Simulation summary

Within DFT (PBEsol), Ga6AlSb7 (space group R3m) is found to have a lowest ω_opt(Γ) (< 0 if imaginary) of 25.63 cm⁻¹, a direction-averaged lattice contribution to the thermal conductivity at room temperature of 24.58 W/(m·K), a κL (⊥ c, 300 K) of 26.10 W/(m·K), a lattice thermal conductivity parallel to c (300 K) of 21.53 W/(m·K) and a direction-averaged lattice contribution to the thermal conductivity at room temperature with every element isotopically pure of 25.10 W/(m·K).
Within r2SCAN meta-GGA, Be2Zn3CdSe2Te4 (space group C2) is found to have a lowest ω_opt(Γ) (< 0 if imaginary) of 46.53 cm⁻¹, a ⟨ε∞⟩ of 7.135 and a n_avg (long-wavelength limit, mean over directions) of 2.671.